DFT results

- monoclinic ordered Mg0.25Cd0.5Hg0.25Te in Cm, no. 8, uniaxially strained by +2.4% along [001]: WC electron band mass 0.07 m_0
- cubic LuYOsMg in F-43m, no. 216: r²SCAN cell volume per atom 21 A^3/atom
- trigonal ordered Hf0.75Ti0.25S0.75Se1.25 in P3m1, no. 156, lattice parameters set to Hf3ZrS3Se5 values: PBE+D3(BJ) theoretical E_gap 0.0 eV
- orthorhombic GdFe2SiC in Cmcm, no. 63: PBE+U net magnetic moment μ 1.2 μ_B/atom